Simulation summary

| Compound | System | Method | Shortest center-to-ligand V-S distance [angstrom] | Maximum V–S distance (central atom to ligand) [angstrom] | Smallest sulfur–vanadium–sulfur angle [°] | Maximum bond angle θ(S-V-S) [°] |
|---|---|---|---|---|---|---|
| gaseous V(SH)3⁺ | doublet, cation of: tris(sulfanyl)vanadium | ωB97X-D3(BJ) | 2.137 | 2.153 | 105 | 114 |